Calculated properties

ZnInGaO4 in R3m, No. 160, Fe_In, ordered structure, neutral charge state, 5 unpaired electrons by HSE06 (partly with r2SCAN force constants) + T-matrix (remark: not checked against measurements; leaves out scattering by the defect's spin or reorientation; the real, disordered material conducts heat much less well) → lowest resonant phonon-scattering frequency (sharp or broad, from the scattering phase shifts) 3.5 THz
bare monoclinic HfO2(-111), O atom (in C11H10Co2O5; bonded to C; one of 3 alike) of the adsorbed product of the step CCTBA → CO* + C11H10Co2O5* (CCTBA dissociates at its Co-C bond), coverage 0.76 per nm² by r2SCAN on r2SCAN+rVV10 geometries (remark: the product may have lower forms; less sure, as electrons probably drifted into a level that the hole pulls down) → Bader charge of O (with the core hole, counting its charge) -0.69 e, adsorbate's gain of Bader electrons with the core hole (which overstates the charge transfer) 0.16
one Be atom dissolved in the fluorosilicate dielectric (SiOF) with 7% F, mean over the most stable site of each cell by DD-PBE0 on r2SCAN geometries (remark: not checked against measurements; the glass is a bond-switching model) → transition level above valence band (+2/0) 5.81 eV
gaseous MgCp2(OH2), name: aquabis(cyclopentadienyl)magnesium by binary-encounter-Bethe (BEB) theory on Hartree-Fock orbitals with an ωB97M-V threshold (remark: this method missed its lab check) → peak total electron-impact ionization cross section 27.3 Å²
CoSi in P2_13, No. 198, free-standing (111) nanofilm (thickness 0.76 nm), top surface Co-terminated (cut 0.71 Å above the next Si layer), bottom surface different, 12 atomic layers, ordered N coverage of 3 nm⁻² on top only, 300 K, I ∥ [1-21] by r²SCAN (remark: not checked against measurements; magnetic here, unlike the bulk, perhaps spuriously; functionals differ widely on its moments) → ballistic conductance per width (Fermi level shifted by -0.2 eV) 1.83 G₀/nm, ballistic conductance per width (Fermi level shifted by -0.1 eV) 1.18 G₀/nm, ballistic conductance per width (Fermi level shifted by +0.1 eV) 1.47 G₀/nm, ballistic conductance per width (Fermi level shifted by +0.2 eV) 1.26 G₀/nm
4H-SiC in P6_3mc, No. 186, Sc_Si–Mg_Si, most stable geometry for each charge state by DD-r2SCAN (remark: the spin is unsure; not checked against measurements) → transition level above valence band (0/-1) 0.82 eV, pressure coefficient of the transition level's height above the valence band (0/-1) -1 meV/GPa, pressure coefficient of the transition level's depth below the conduction band (0/-1) 4 meV/GPa
bare NiSi(010), in the setting Pnma, whose b is the shortest axis, surface Si atom (bonded to 4 Ni and Si, and to O of the adsorbate; level with the adsorbate-free surface's top heavy atom) beside intact adsorbed dicobalt hexacarbonyl tert-butylacetylene, coverage 0.44 per nm² by r2SCAN+rVV10 (remark: the thin slab distorts; the surface is metastable, as it has a lower form; partly dissociated, with a bond stretched by over 18%; a bond of the surface opens) → shortest bond length Si-Ni 2.24 Å, longest bond length Si-Ni 2.35 Å, bond length Si-Si 2.59 Å, bond length Si-O (to the adsorbate) 1.78 Å
Ga-Zn-O in the amorphous phase (Ga:Zn at. ratio 1:5), O atom (bonded to 4 Zn at 1.93 to 2.02 Å), pristine structure from quench run 5 by r2SCAN with semicore states (remark: such values missed their lab check; a learned potential made the glass) → quadrupole coupling C_Q of ¹⁷O 1.91 MHz
near-interfacial V_N (H added) in Si3N4/Si(001), 0.3 Å into the a-Si3N4 from interface 1 by r²SCAN (remark: one site in one model; the defect moves or rebonds away from this site; the passivant doesn't stay bonded at the defect; includes a wider rearrangement of the stack; not checked against measurements) → binding energy (positive if bound) relative to a free H atom (Fermi level at the VBM of Si) 2.13 eV, binding energy (positive if bound) relative to a free H atom (Fermi level at mid-gap of Si) 1.75 eV
Ru2Al3 in I4/mmm, No. 139, C_i, most stable position, C coordination: 2 Al + 4 Ru by r²SCAN → shortest C-Al distance 1.96 Å, shortest C-Ru distance 2.07 Å, distance of C from the nearest ideal Al site 1.54 Å
O diffusion along the coincidence interface of Mo(110) with TiN(001), 12:10 supercell match, relative rotation 26.2°, with the strain (-1.9% and -4.1%) applied to TiN by GGA-PBEsol (remark: the same calculation in r2SCAN missed its lab check; an idealized interface) → activation energy including any defect formation (along [-111]) 1.38 eV, activation energy including any defect formation (along [1-12]) 1.38 eV
anatase TiO2 in I4_1/amd, No. 141, Y_Ti–F_O, charge +1, spin 1/2, about C2v symmetry, nucleus: Y with 5 O at 2.14 to 2.33 Å and 1 F at 2.22 Å, part of the defect, 2.33 Å from the atom with the most spin by HSE (remark: a lower, rearranged state exists; the isotropic part lacks core polarization) → principal ⁸⁹Y hyperfine value (smallest in size) 4.21 MHz, principal ⁸⁹Y hyperfine value (middle in size) 5.37 MHz, principal ⁸⁹Y hyperfine value (largest in size) 5.80 MHz
uncovered (110) face of tungsten, Si atom (bonded to 4 W of the surface) of reacted SiH2 (split into Si (on W) and 2 × H (on W)), adsorption density 0.88 nm⁻² by r2SCAN ΔSCF on r2SCAN+rVV10 geometries (remark: not checked against measurements; other products may be lower) → core-level Si 2p3/2 binding-energy shift (relative to Si bonded to 2 H in gaseous SiH2, after adding the adsorbate-free surface's work function) -5.26 eV, initial-state part of the Si 2p3/2 shift (relative to Si bonded to 2 H in gaseous SiH2, after adding the adsorbate-free surface's work function) -0.41 eV, final-state (screening) part of the Si 2p3/2 shift (relative to Si bonded to 2 H in gaseous SiH2, after adding the adsorbate-free surface's work function) -4.85 eV
surface reaction Rh(CH2CHCH2)3_ads → Rh(CH2CHCH2)2(CH2CHCH)_ads + H_ads on Rh(111) with 3.8 × 10¹⁴ cm⁻² of preadsorbed NH, 1.57 nm² surface supercell by harmonic transition-state theory on optB88-vdW//rev-vdW-DF2 (remark: the same calculation in rev-vdW-DF2 missed its lab check on clean surfaces' barriers; may be too fast, as any rise to the separated fragments isn't counted) → log10 of the forward rate constant in s⁻¹ (200 °C) 4.0, log10 of the forward rate constant in s⁻¹ (300 °C) 5.7
Ru(CH2CHCHCH2)(CO)3 adsorbed on the Ru(0001) surface precovered with 1.9 × 10^14 CH2CHCHCH2/cm², 1.59 nm² surface supercell by rev-vdW-DF2 (remark: a ligand is bound by another atom than usual) → shortest bond from adsorbate Ru to surface Ru 2.55 Å, shortest bond from adsorbate C to surface Ru 1.93 Å, shortest bond from adsorbate H to surface Ru 1.99 Å, longest Ru-C bond length within the adsorbate 2.38 Å, longest C-C bond length within the adsorbate 1.46 Å, C-H bond length within the adsorbate 1.14 Å
amorphous LaAlO3, reaction Al-O + NH3 → Al-NH2 + H-O of one molecule with one Al-O bond, at one 1.79 Å bond picked as typical, with the attacked Al bonded to 4 O, and the leaving O to 2 Al and 1 La at angles of 93° and 126° to the bond by rev-vdW-DF2 on r2SCAN+rVV10 geometries (remark: the same calculation in r2SCAN+rVV10 missed its lab check on reaction energies; a learned potential made the glass; other bonds change too; the search is unsure in glasses with a metal; the attacked bond doesn't fully break; includes a lasting rearrangement of the glass) → reaction energy (from the free gas and the empty glass, negative if favourable) 1.22 eV
single Cu adatom on clean Ge(100)-p(2×2) with buckled dimers, non-reacted adsorption configuration by r2SCAN+rVV10 (remark: this method missed its lab check; an atom lies within the surface) → binding energy against the free atom (positive if bound) 3.45 eV
t-Hf0.5Zr0.5O2:Gd (P42/nmc) with 12.5% Gd on the cation sublattice and 3.12% charge-compensating V_O on the O sublattice, +2% biaxial strain relative to the polar phase's (111) plane, lowest-energy orientation for this phase, one Hf14Zr14Gd4O62 SQS cell by r2SCAN+rVV10 (remark: the tetragonal cell is distorted, and is tetragonal only on average) → mean Bader charge of Hf 2.73 e
IrCl3 on the (111) surface of iridium precovered with 7.8 silicon atoms per nm², 1.03 nm² surface supercell by RPBE//rev-vdW-DF2 (remark: the same calculation in rev-vdW-DF2 missed its lab check on clean surfaces; the surface itself rearranges; a pose with a barely broken bond is lower; an adsorbed state may be short-lived; it may split as it lands) → adsorption energy (negative if bound) -3.83 eV
unsupported (110) slab of rutile TiO2 (space group P42/mnm) containing 6 cation layers, 1 Ce_Ti in a bare 2×1 cell of 38 Å², dopants in the first cation layer by PBEsol on r2SCAN+rVV10 geometries (remark: not checked against measurements) → solution energy (taking up fluorite CeO2 and giving off rutile TiO2) 1.290 eV per Ce, change on doping in the vacuum-level step (face near the dopants minus far face) -1.66 eV
ZrO2:Ce (Pca2₁, Ce on 12.5% of cation sites), (001) film, biaxial strain ε = +2%, one Zr28Ce4O64 quasirandom cell, lowest-lying unconstrained +P to −P path found, 32 f.u. by HSE06 on r2SCAN+rVV10 geometries → calculated band gap (at the transition state) 3.83 eV
As dangling bond (backed by one Al, one Ga and one In) with added SH near the interface of Al2O3 on As-terminated In0.5Ga0.5As(001), in In0.5Ga0.5As, 0.8 Å from the lower As-terminated In0.5Ga0.5As(001)/Al2O3 interface (no. 2) by r²SCAN (remark: one site in one model; the site was built around H, so may be tight; a lower structure may be missing; the passivant also bonds to other atoms; includes a wider rearrangement of the stack; a nearby site is lower; a lower state of another sort isn't counted; not checked against measurements) → binding energy (positive if bound) relative to a free SH radical (Fermi level at the CBM of In0.5Ga0.5As) 2.03 eV
CHCCHCC* → CHCC* + CHC* on the (110) face of CoAl, Al/Co-terminated, with 6.6 O nm⁻² preadsorbed, 0.91 nm² surface supercell by harmonic transition-state theory on r2SCAN+rVV10//rev-vdW-DF2 (remark: the same calculation in rev-vdW-DF2 missed its lab check on clean surfaces' barriers; the layer rearranges into a higher form than its reference, and a lower one may exist; the energy of spin polarization is rev-vdW-DF2's; the barrier may be far too high, as the top wasn't joined to the reactant; no saddle, as the path falls straight to the products; the slab's lower magnetic state isn't used) → log10 of the forward rate constant in s⁻¹ (200 °C) -1.9, log10 of the forward rate constant in s⁻¹ (300 °C) 0.8, log10 of the forward rate constant in s⁻¹ (400 °C) 2.8
Mo in Im-3m, No. 229, substitutional-interstitial W-H pair (W on the Mo site), cell with 108 lattice sites, defect–defect distance 1.84 Å, 2 bridging host atoms, H 3-fold coordinated to Mo by r²SCAN → change in the relaxation volume on pairing 0.0 Å³, largest displacement of a host atom 0.08 Å, Bader charge of W -0.06 e, shortest W-Mo distance 2.69 Å, displacement of W off the lattice site 0.07 Å, Bader charge of H -0.53 e
a single Fe adatom at a close-packed step of Ta(110) by transition-state theory on r2SCAN+rVV10 with PBEsol's prefactor (remark: this method missed its lab check on barriers; the slab's magnetism may be an artefact; the prefactor is assumed, and may be tenfold off) → rate per path of descending the step by exchange (25 °C) 16 s⁻¹, rate per path of descending the step by exchange (100 °C) 2900 s⁻¹, rate per path of descending the step by exchange (250 °C) 1.1e+06 s⁻¹, rate per path of descending the step by exchange (400 °C) 2.8e+07 s⁻¹
α-cristobalite SiO2 (101) with 4.9 Q3 silanols/nm², after 2.5 HCl/nm² was added, one impact of a neutral 50 eV Ar atom, incident along the normal, aimed at a point 0.1 Å from the highest Si atom, on a line that passes 1.16 Å from H 0.5 Å above the top and 0.81 Å from O 0.1 Å below the top, slab at 0 K, depths below the host's highest atom, negative above it by r2SCAN molecular dynamics (remark: one trajectory, not a mean) → gain in potential energy (at 22.9 fs) 11.24 eV, gain in potential energy (at 28.7 fs) 8.02 eV, gain in potential energy (at 75.3 fs) 28.92 eV, gain in potential energy (at 126.3 fs) 27.27 eV, gain in potential energy (at 180.5 fs) 22.58 eV, gain in potential energy (at 254.9 fs) 20.73 eV
H/Si(100)-(2×1) at 1 ML coverage (one H on each dimerized Si), band of the antisymmetric C-H stretch of CH3 bonded to C (the lower in wavenumber of 2 such; 4 modes per cell) at the reacting site after the step Si-H* + Ir(acac)3 → Si-Ir(acac)2* + Hacac, 1.2 nm² supercell by r2SCAN+rVV10 (remark: the product may have lower forms) → mean length of the stretching bonds 1.093 Å, Cartesian force constant between the bond's two atoms (along the bond) 29.9 eV/Å²
monoanion [Co(NO3)3(H2O)3]⁻ in water solution, octahedral, quartet, ligand bound by 3 O; ligand, in any protonation state: nitrate by ωB97M-V/SMD//B3LYP-D4 with no outer waters → intrinsic atomic orbital charge on Co 1.42 e, mean intrinsic atomic orbital charge per NO3 ligand -0.84 e, mean intrinsic atomic orbital charge per water ligand 0.04 e, intrinsic atomic orbital charge on the most positive H 0.432 e, spin population on Co 2.79
rock-salt MgO, Ti_Mg–Al_Mg, charge +1, spin 1, about C2v symmetry, nucleus: O with 5 Mg at 2.08 to 2.12 Å and 1 Ti at 2.14 Å, 2.14 Å from the atom with the most spin, mean of 2 alike by r2SCAN on HSE06 geometries (remark: the sign means little, as η is near 1) → quadrupole coupling eQVzz/h of ¹⁷O -0.55 MHz
zb-Zn0.67Mg0.33O with 4.17% S on the anion sublattice, relaxed lattice parameters and positions (zero stress), one Zn32Mg16O46S2 SQS, no configurational averaging by HSE06 on r2SCAN+rVV10 geometries (remark: this method missed its lab check) → calculated band gap (counting any defect levels) 2.97 eV
aqueous Si–Ge oxidation reaction between H2O2 and the Si(GeH3)(OH)2–GeH3 molecular cluster model of SiGe, no further explicit waters, etchant at 1 mol/L, one-step oxidation by ωB97M-V/SMD//B3LYP-D4 (remark: this method missed its lab check) → Gibbs energy of the reactant complex relative to the separated reactants (25 °C) 25.2 kJ/mol, Gibbs energy of the transition state relative to the separated reactants (Si-O forms, Ge-O forms, Si-Ge breaks, O-O breaks and H transfer, 25 °C) 132.9 kJ/mol, Gibbs energy of the product complex relative to the separated reactants (25 °C) -460.8 kJ/mol
TiC in Fm-3m, No. 225, Li diffusion by exchange with a vacancy, substitutional on the Ti site, paired with V_Ti by r²SCAN (remark: not checked against measurements; a lower path may be missing; activation energies built on it missed their lab check) → migration barrier (in all three dimensions) 5.24 eV, top of the highest hop in which the guest moves (above the lowest guest-vacancy pair) 4.71 eV